First-principles data

| crystal | space group | case | functional | remark | ionization energy [eV] | expt. |
|---|---|---|---|---|---|---|
| CaSrGe (1 0 1) surface | P4/nmm | - | r2SCAN | - | 2.6 | - |
| B2 strontium telluride (3 2 1) surface | - | - | r2SCAN+rVV10 | - | 4.1 | - |
| ordered Ga0.5Al0.5N (1 2 0) surface | Pna21 | - | r2SCAN | - | 5.8 | - |
| NbRb3Te2Se2 (1 1 0) surface | Fmm2 | - | r2SCAN+rVV10 | - | 5.2 | - |
| AlLa3Te6 (1 1 0) surface | Cmc21 | - | r2SCAN+rVV10 | - | 4.6 | - |
| YNaI4 (1 0 0) surface | P2/c | - | r2SCAN | - | 6.9 | - |
| Bi3O2S3 (0 0 1) surface | I4/mmm | - | r2SCAN+D4 | - | 4.8 | - |
| B4 magnesium sulfide (10-10) surface | - | - | r2SCAN | - | 6.6 | - |
| Ba6Y2Al4O15 | P2/c | (101) surface | r2SCAN | - | 4.1 | - |
| MnCd4Te5 (2 1 0) surface | I-4 | - | r2SCAN+rVV10 | - | 5.5 | - |
| CsPaO3 | Pm-3m | (100) surface | r2SCAN | - | 4.2 | - |
| Fe5Na3O9 (0 1 0) surface | C2/c | - | r2SCAN | - | 4.8 | - |
| SnGeO4 | P21/c | (011) surface | r2SCAN | - | 7.9 | - |
| OsSbS (0 1 0) surface | P21/c | - | r2SCAN+rVV10 | - | 5.0 | - |
| wurtzite zinc sulphide (10-10) surface | - | - | r2SCAN+rVV10 | - | 6.2 | ZnS (phase not stated): ionisation energy = 7.5 eV (photothreshold) |
| VYO3 (1 2 1) surface | Pnma | - | r2SCAN+U+rVV10 | - | 4.4 | - |
| Zn4HgSe4S (1 0 0) surface | Imm2 | - | r2SCAN | - | 6.0 | - |
| CdGaSbTe | Pmn21 | (010) surface | r2SCAN+rVV10 | - | 4.8 | - |
| Tb2PbTe4 (1 0 0) surface | Pnma | - | r2SCAN+rVV10 | 4f levels left out | 5.0 | - |
| MnCrO6Se (0 0 1) surface | P21 | - | r2SCAN+U+rVV10 | - | 7.7 | - |
| CoCa4O6 (11-20) surface | R-3c | - | r2SCAN+rVV10 | - | 3.9 | - |
| AgBaSeF (1 0 2) surface | P4/nmm | - | r2SCAN | - | 3.9 | - |
| NaSH | P21/m | (001) surface | r2SCAN+rVV10 | - | 5.1 | - |
| AlRuSc (0 0 1) surface | P4/nmm | - | r2SCAN | - | 2.9 | - |
| YSrF5 (0 1 0) surface | C2/c | - | r2SCAN | - | 7.5 | - |
| GaCuGeTe4 (1 0 0) surface | I-4 | - | r2SCAN+rVV10 | - | 4.7 | - |
| CuAu-type In0.5Ga0.5As (1 1 2) surface | - | - | r2SCAN | - | 5.1 | - |
| TaAcO4 (0 1 0) surface | Cmc21 | - | r2SCAN | - | 6.5 | - |
| chalcopyrite AgGaS2 | I-42d | (110) surface | r2SCAN | - | 6.2 | - |
| double perovskite lanthanum zinc titanate (0 1 0) surface | - | - | r2SCAN+rVV10 | - | 6.0 | - |
| chalcopyrite BeSiAs2 (1 1 0) surface | I-42d | - | r2SCAN+rVV10 | - | 5.5 | - |
| CuDyBaTe3 (1 3 0) surface | Cmcm | - | r2SCAN | 4f levels left out | 4.2 | - |